{"compound": "La3PSe2", "space_group": "P-3m1", "system": "neutral interstitial N atom (N(i)), 24-atom cell, μi = μi(pure element)", "method": "vdW-DF2", "remark": "doubtful", "E_f [eV]": -1.27}
{"compound": "Ga2Al4P3As3", "space_group": "Pmm2", "system": "neutral vacancy on the Al sublattice (V(Al)) (site 2 of 4), 24-atom cell, μi = μi(pure element)", "method": "PBEsol", "E_f [eV]": 4.33}
{"compound": "MgSnIn4Se8", "space_group": "R3m", "system": "neutral Mg-on-In antisite (Mg(In)) (4-fold site), 28-atom cell, μi = μi(pure element)", "method": "rev-vdW-DF2", "remark": "doubtful: it includes the strain energy of another functional's geometry", "E_f [eV]": -1.56}
{"compound": "Ti3NbCo8", "space_group": "Cm", "system": "neutral vacancy on the Ti sublattice (V(Ti)) (next to 12 Co, 3 Nb and 1 Ti), 36-atom cell, μi = μi(pure element)", "method": "HSE06", "remark": "doubtful: it includes the strain energy of another functional's geometry", "E_f [eV]": 2.58}
{"compound": "InCu3Ga4O8", "space_group": "Pmm2", "system": "neutral vacancy on the Cu sublattice (V(Cu)) (site 1 of 3), 32-atom cell, μi = μi(pure element)", "method": "PET-OMAD-S (machine-learned potential)", "E_f [eV]": 0.94}
{"compound": "Ca2AgTeO6", "space_group": "P1", "system": "neutral Te-on-Ca antisite (Te(Ca)) (site 1 of 2), 30-atom cell, μi = μi(pure element)", "method": "mBEEF", "remark": "doubtful: it includes the strain energy of another functional's geometry", "E_f [eV]": 4.54}
{"compound": "Pm2O3", "space_group": "P-3m1", "system": "neutral Pm interstitial, 30-atom cell, O-rich", "method": "PBEsol", "E_f [eV]": 13.65}
{"compound": "CaMg8Al4", "space_group": "C2/m", "system": "neutral Mg self-interstitial (Mg(i)), 26-atom cell, μi = μi(pure element)", "method": "HSE06", "remark": "doubtful: it includes the strain energy of another functional's geometry", "E_f [eV]": 1.98}